DFT results

Formula; Space group; Case; Functional; Result
Al4PtGe; -; film with its surfaces parallel to the (101) planes, about 14 Å thick (on the ordered crystal's own axes), with Ga for the outermost Al; DFT-PBEsol; "mean nearest-neighbour (NN) spacing 2.525 Å; thickness between the outermost atoms 11.97 Å; shortest interatomic distance between a substituted site and the remainder of the film 2.467 Å"
orthorhombic WHfO4 (100) surface; Cmmm, #65; 6.8 Å film; DFT-r2SCAN; "mean nearest-neighbour (NN) spacing 1.946 Å; slab thickness between the outermost nuclei 6.516 Å; minimum interatomic distance 1.866 Å"
Al3CuNi2Y3; -; film with its surfaces parallel to the (10-10) planes, about 12 Å thick (on the ordered crystal's own axes), with La for the outermost Y; DFT-PBEsol; "mean nearest-neighbour (NN) spacing 2.636 Å; thickness between the outermost atoms 11.11 Å; shortest interatomic distance between a substituted site and the remainder of the film 2.801 Å"
zircon-type CrEuO4 (110) surface; -; 7.7 Å film; DFT-PBEsol; "mean nearest-neighbour (NN) spacing 1.777 Å; slab thickness between the outermost nuclei 7.107 Å; minimum interatomic distance 1.637 Å"
rhombohedral CuRu3Ta2Ti2 (11-20) surface; R3m, #160; 4.4 Å film; DFT-r2SCAN; "mean nearest-neighbour (NN) spacing 2.514 Å; slab thickness between the outermost nuclei 2.294 Å; minimum interatomic distance 2.480 Å"
PtAg; R-3m; (0001) surface, 9.4 Å film; DFT-r2SCAN; "mean nearest-neighbour (NN) spacing 2.795 Å; slab thickness between the outermost nuclei 7.066 Å; minimum interatomic distance 2.795 Å"
orthorhombic Cu6Au5Mn (001) surface; Immm, #71; 11.8 Å film; DFT-r2SCAN; "mean nearest-neighbour (NN) spacing 2.647 Å; slab thickness between the outermost nuclei 10.05 Å; minimum interatomic distance 2.605 Å"
Rh4Pt5Zn; P4/mmm; (101) surface, 5.4 Å film; DFT-PBEsol; "mean nearest-neighbour (NN) spacing 2.545 Å; slab thickness between the outermost nuclei 4.920 Å; minimum interatomic distance 2.431 Å"